{"formula": "Ba₃In₂O₅Cl₂", "sg": "I2₁3, cubic", "xc": "r2SCAN+rVV10", "enthalpy of formation [eV atom⁻¹]": -2.48}
{"formula": "HfZrO₂Se₂", "sg": "P2₁, monoclinic", "xc": "r2SCAN meta-GGA", "enthalpy of formation [eV atom⁻¹]": -2.62}
{"formula": "AgHg₂AsBr₂", "sg": "P2₁, monoclinic", "xc": "r2SCAN meta-GGA", "enthalpy of formation [eV atom⁻¹]": -0.34}
{"formula": "AlB2-type beryllium diboride", "xc": "r2SCAN meta-GGA", "enthalpy of formation [eV atom⁻¹]": 0.15, "experimental value": "BeB2 (phase not stated): formation enthalpy -15.5 kcal/mol (298 K)"}
{"formula": "DyIr₃B₂", "sg": "P6/mmm, hexagonal", "xc": "r2SCAN meta-GGA", "enthalpy of formation [eV atom⁻¹]": -0.77}
{"formula": "KAg3Se2", "sg": "C2/m", "xc": "r2SCAN meta-GGA", "enthalpy of formation [eV atom⁻¹]": -0.51}
{"formula": "LiLuAu2", "sg": "Fm-3m", "xc": "r2SCAN meta-GGA", "enthalpy of formation [eV atom⁻¹]": -0.73}
{"formula": "Cs₂LiScF₆", "sg": "Fm3̄m, cubic", "xc": "r2SCAN meta-GGA", "enthalpy of formation [eV atom⁻¹]": -3.56}
{"formula": "NaSbB₆O₁₂", "sg": "P3̄, trigonal", "xc": "r2SCAN+rVV10", "enthalpy of formation [eV atom⁻¹]": -2.35}
{"formula": "Cs₂H(SH)", "sg": "Amm2, orthorhombic", "xc": "r2SCAN meta-GGA", "enthalpy of formation [eV atom⁻¹]": -0.64}
{"formula": "TaH (tantalum monohydride)", "sg": "P4/nmm, tetragonal", "xc": "DFT (PBEsol)", "enthalpy of formation [eV atom⁻¹]": -0.23}
{"formula": "TiWB2", "sg": "Amm2", "xc": "r2SCAN meta-GGA", "enthalpy of formation [eV atom⁻¹]": -0.82}
{"formula": "K₄Hg₃Sn₃F₁₈", "sg": "P3̄, trigonal", "xc": "r2SCAN+rVV10", "enthalpy of formation [eV atom⁻¹]": -2.60}
{"formula": "AgLuTe2", "sg": "P-421m", "xc": "r2SCAN meta-GGA", "enthalpy of formation [eV atom⁻¹]": -1.00}
{"formula": "Ni2RhH3", "sg": "I4/mmm", "xc": "r2SCAN meta-GGA", "enthalpy of formation [eV atom⁻¹]": 0.02}
{"formula": "ZnBe₄S₅", "sg": "Imm2, orthorhombic", "xc": "r2SCAN meta-GGA", "enthalpy of formation [eV atom⁻¹]": -1.16}